{"compound": "HCl on clean Si(111)-(2×2) with adatoms and rest atoms", "system": "intact molecule, surface coverage 0.65 nm^-2", "method": "HSE06-D3//r²SCAN+rVV10", "remark": "the same calculation in r2SCAN+rVV10 missed its lab check; at best metastable, as a reacted form is lower in r2SCAN+rVV10", "adsorption energy E_ads (negative = exothermic) [eV]": -0.43}